initially bare Si(100), with buckled dimers (p(2×2)), after adsorbing 6.8 HCl per nm², removal of one surface atom as SiCl3(g), 1.18 nm² cell by RPBE//r2SCAN+rVV10 (remark: not checked against measurements; a rebuilt layer, which a real surface needn't reach; an upper bound) => minimum removal energy over the sites sampled, any ligands coming from the surface 2.22 eV
rearranged configuration of the OH-covered amorphous InGaZnO<sub>4</sub> surface after exchange of 3.4 OH groups per nm² for F, removal of one surface atom as InF3(g), 1.16 nm² cell by HSE06//r2SCAN+rVV10 (remark: not checked against measurements; an upper bound; one patch of a glass that a learned potential made) => minimum removal energy over the sites sampled, any ligands coming from the surface 5.38 eV
initially bare GaN(10-10), after adsorbing 6.1 HCl per nm², removal of one surface atom as NH3(g), 0.99 nm² cell by HSE06//r2SCAN+rVV10 (remark: not checked against measurements; an upper bound) => minimum removal energy over the sites sampled, any ligands coming from the surface 4.49 eV
HCl-covered rutile SnO<sub>2</sub>(110) (4.7 HCl/nm², initially bare), removal of one surface atom as SnCl4(g), 1.29 nm² cell by rev-vdW-DF2//r2SCAN+rVV10 (remark: not checked against measurements; an upper bound; sensitive to the slab's thickness) => minimum removal energy over the sites sampled, any ligands coming from the surface 5.27 eV
initially bare (10-10)-oriented AlN after a surface uptake of 4.3 × 10¹⁴ HBr/cm², removal of one surface atom as NH3(g), 0.93 nm² cell by rev-vdW-DF2//r2SCAN+rVV10 (remark: not checked against measurements; an upper bound) => minimum removal energy over the sites sampled, any ligands coming from the surface 5.70 eV
hydroxylated β-Ga2O3(010), with 5.8 terminal OH and 5.8 bridging OH per nm², after replacing 8.7 OH per nm² by F, removal of one surface atom as GaF3(g), 1.37 nm² cell by rev-vdW-DF2//r2SCAN+rVV10 (remark: not checked against measurements; a rebuilt layer, which a real surface needn't reach; an upper bound) => minimum removal energy over the sites sampled, any ligands coming from the surface 4.31 eV
H-adsorbed Ir(100) (θ = 3.4 H/nm², initially adsorbate-free surface), removal of one surface atom as Ir(g), 1.18 nm² cell by rev-vdW-DF2//r2SCAN+rVV10 (remark: not checked against measurements; an upper bound) => minimum removal energy over the sites sampled, any ligands coming from the surface 8.91 eV
Si<sub>0.5</sub>Ge<sub>0.5</sub>(100)-(2×1), one H per dimer atom, with 4.9 H per nm² then replaced by Cl, removal of one surface atom as GeCl4(g), 1.23 nm² cell by RPBE//r2SCAN+rVV10 (remark: not checked against measurements; an upper bound; one random arrangement of the alloy) => minimum removal energy over the sites sampled, any ligands coming from the surface 5.36 eV